Hf3TaAl2C2 in #164
functional: GGA-PBEsol
ΔEf: -0.7 eV atom⁻¹